DFT results

According to transition-state theory on ωB97M-V//r2SCAN+rVV10, the reaction O-[C3H9Si]* + HfCp2Cl2 → O-Hf(C5H5)2Cl* + [C3H9Si]Cl (HfCp2Cl2 = dichlorobis(cyclopentadienyl)hafnium) at a full inhibitor layer of (dimethylamino)trimethylsilane (bound by SiMe3(NMe2) + H* → SiC3H9* + C2H7N; 2.5 per nm²), less one molecule per cell, on amorphous HfO2 surface bearing 6.7 OH groups per nm² (1.19 nm² cell, gas at 10 Pa) (remark: not checked against measurements; one patch of a glass that a learned potential made; with estimated vibrations) has a log10 of the first-order rate constant for reaction of the adsorbed species, in s⁻¹, at 250 °C of -13.5. At the transition-state theory on ωB97M-V//r2SCAN+rVV10 level, the reaction N-H* + Ru(tmm)(CO)3 → N-Ru(CO)3(tmm·H)* (Ru(tmm)(CO)3 = tricarbonyl(trimethylenemethane)ruthenium) at a full inhibitor layer of butylamine (bound by BuNH2 → C4H11N*; 1.7 per nm²), less one molecule per cell, on amorphous Si3N4 surface with 4.3 NH2 nm⁻² and 4.3 NH nm⁻² (1.16 nm² cell, gas at 10 Pa) (remark: not checked against measurements; a lower path may exist; from a constrained structure, not a true saddle; its edge-sharing tetrahedra may be unusually reactive; one patch of a glass that a learned potential made; the slab has a lower form; the true top may be higher; with estimated vibrations) shows a log10 of the first-order rate constant for reaction of the adsorbed species, in s⁻¹, at 250 °C of 1.6. At the transition-state theory on ωB97M-V//r2SCAN+rVV10 level, the reaction O-[C3H9Si]* + Ru(EtCp)(dmpd) → O-Ru(EtCp)* + [C3H9Si]dmpd (Ru(EtCp)(dmpd) = (2,4-dimethylpentadienyl)(ethylcyclopentadienyl)ruthenium) at a full inhibitor layer of (dimethylamino)trimethylsilane (bound by SiMe3(NMe2) + H* → SiC3H9* + C2H7N; 0.7 per nm²) on model SiOCH: methylated a-SiO2, 2.8 Si-CH3 nm⁻², 1.4 OH nm⁻² (1.45 nm² cell, gas at 10 Pa) (remark: not checked against measurements; one patch of a glass that a learned potential made; the slab may have a lower form; with estimated vibrations) shows a log10 of the first-order rate constant for reaction of the adsorbed species, in s⁻¹, at 250 °C of -17.7. According to transition-state theory on rev-vdW-DF2//r2SCAN+rVV10, the reaction PH3 → PH2* + H* (opening one of the surface's Si-Si bonds) on Si(100)-2×1:Cl, with a single Cl on every dimer atom (1.18 nm² cell, gas at 10 Pa) (remark: this method missed its lab check on sticking probabilities; with estimated vibrations) has a log10 of the first-order rate constant for reaction of the adsorbed species, in s⁻¹, at 250 °C of -6.2. At the transition-state theory on rev-vdW-DF2//r2SCAN+rVV10 level, the reaction MoCl5 → MoCl4* + Cl* at a full inhibitor layer of butanal (bound by butanal → C4H7O* + ½ H2; 3.8 per nm²) on bare Ru(0001) (1.57 nm² cell, gas at 10 Pa) (remark: not checked against measurements; a higher saddle may lie on the way; from a constrained structure, not a true saddle; the adsorbed precursor is ionized, so this holds only at about one per cell; the inhibitors move aside, over an unknown barrier; the top may be a constrained point on the way into the layer; with estimated vibrations) shows a log10 of the first-order rate constant for reaction of the adsorbed species, in s⁻¹, at 400 °C of 10.7. According to transition-state theory on rev-vdW-DF2//r2SCAN+rVV10, the reaction HfCp(NMe2)3 → Hf(C5H5)(NMe2)2* + NMe2* (HfCp(NMe2)3 = (cyclopentadienyl)tris(dimethylamido)hafnium) at a full inhibitor layer of octylphosphonic acid (bound by OctPO3H2 → PC8H18O3* + ½ H2; 5.4 per nm²) on clean W(110) surface (1.48 nm² cell, gas at 10 Pa) (remark: not checked against measurements; a structure isn't fully relaxed; a surface atom is drawn up, over an unknown barrier; from a constrained structure, not a true saddle; its electronic state is in doubt; with estimated vibrations) has a log10 of the first-order rate constant for reaction of the adsorbed species, in s⁻¹, at 250 °C of -126.5. At the transition-state theory on HSE06-D3(BJ)//r2SCAN+rVV10 level, the reaction [C6H5N]H* + MoO2Cl2 → [C6H5N]MoO2Cl* + HCl at a full inhibitor layer of aniline (bound by aniline + OH* → C6H6N* + H2O; 2.7 per nm²), less one molecule per cell, on amorphous MoO3 with 4.1 OH per nm² (a model of molybdenum's native oxide) (1.46 nm² cell, gas at 10 Pa) (remark: not checked against measurements; a structure isn't fully relaxed; from a constrained structure, not a true saddle; one patch of a glass that a learned potential made; with estimated vibrations) shows a log10 of the first-order rate constant for reaction of the adsorbed species, in s⁻¹, at 400 °C of 0.9. At the transition-state theory on optB88-vdW//r2SCAN+rVV10 level, the reaction HfI4 → HfI3* + I* at a full inhibitor layer of butanethiol (bound by BuSH → C4H9S* + ½ H2; 6.1 per nm²), less one molecule per cell, on clean Cu(111) surface (1.48 nm² cell, gas at 10 Pa) (remark: not checked against measurements; from a constrained structure, not a true saddle; includes a rearrangement of the surface; the inhibitors move aside, over an unknown barrier; the top may be a constrained point on the way into the layer; with estimated vibrations) shows a log10 of the first-order rate constant for reaction of the adsorbed species, in s⁻¹, at 250 °C of -0.4.